First-principles data

polar o-phase (Pca21) Hf0.5Zr0.5O2 (011) film with 12 layers of metal ions and vacuum on both sides, c as the polar axis, Hf and Zr alternating plane by plane, 1 by 2 supercell of area 75 Å² with 1 O²⁻ shifted to its positive face from its negative face by r2SCAN+rVV10 (remark: not checked against measurements) -> surface excess stress parallel to the cell edge of length 5.25 Å (positive values indicate tension) -0.44 N/m, surface stress perpendicular to the 5.25 Å cell edge (tensile positive) 5.38 N/m, abs. shear surface stress (along the 5.25 Å cell axis) 0.26 N/m